H-covered Ge(111), neutral Se atom on Ge's site, 1.25 nm² cell by r2SCAN+rVV10 => mean Se–host bond length with Se in the top atomic layer 2.66 Å, mean Se-host bond length, fourth atomic layer 2.61 Å, mean length of the Se atom's bonds to the host (in the eighth atomic layer) 2.61 Å, ⟨d(Se–host)⟩, top layer, site's H removed 2.52 Å